crystal & case & functional & remark & I 3d5/2 binding energy (referenced to the Fermi level, calibrated to one measured line) [eV] \\
\hline
adsorbate-free Co(0001) & I atom (bonded to Si, and to 2 Co of the surface; one of 2 alike) of intact adsorbed SiH2I2, adsorbed at a surface density of 1.19 × 10¹⁴ per cm² & r2SCAN ΔSCF on r2SCAN+rVV10 geometries & its lab check passed, but had no case like this; at best metastable, as a reacted form is lower & 620.74 \\